DFT results

formula  symmetry  theory  mean atomic volume [Å^3/atom]
PbFCl-type GdOCl  -  r²SCAN  18.0
cubic ordered TaW<sub>0.5</sub>Mo<sub>0.5</sub>  #225  PET-MAD-S 1.6 (machine-learned potential)  16.8